Crystal	Symmetry	Case	Functional	Remark	Result
Nb3TaC3	R3m, No. 160	(0001) in-plane biaxial strain of +1.5%, no out-of-plane cell relaxation	PBE	-	density of states N(E) averaged over approximately E_F ± 0.2 eV 0.364 states/eV per atom; elastic strain energy 10.66 meV/atom; mean in-plane stress σ_∥ (positive = tensile) 8.783 GPa
Ti2AlN	P63/mmc	+0.5% biaxial strain in the (10-10) plane	r2SCAN	-	density of states N(E) averaged over approximately E_F ± 0.2 eV 0.453 states/eV per atom
Si5C4Ge	I-4m2, No. 119	-	r2SCAN	-	density of states N(E) averaged over approximately E_F ± 0.2 eV 0.142 states/eV per atom
WNb3	P4/mmm	-	revPBE	-	density of states N(E) averaged over approximately E_F ± 0.2 eV 1.163 states/eV per atom
Al2CuRh	P4mm, No. 99	biaxial ε_∥ = +1%, (001) plane	BLYP	-	density of states N(E) averaged over approximately E_F ± 0.2 eV 0.459 states/eV per atom; Fermi velocity averaged over the Fermi surface 5.035 10⁵ m/s; elastic strain energy 1.565 meV/atom; mean in-plane stress σ_∥ (positive = tensile) 1.730 GPa
theta-dinickel silicide	-	-	PBEsol	doubtful: the average over energy may be far from the value at the Fermi level itself, and can even change the other way	density of states N(E) averaged over approximately E_F ± 0.2 eV 0.554 states/eV per atom
Ru2AlKO6	Imm2, No. 44	biaxial ε_∥ = -0.5%, (001) plane	LDA	doubtful: the average over energy may be far from the value at the Fermi level itself, and can even change the other way	density of states N(E) averaged over approximately E_F ± 0.2 eV 0.649 states/eV per atom
ZrTiNbN3	P3m1	-	PBEsol	-	density of states N(E) averaged over approximately E_F ± 0.2 eV 0.395 states/eV per atom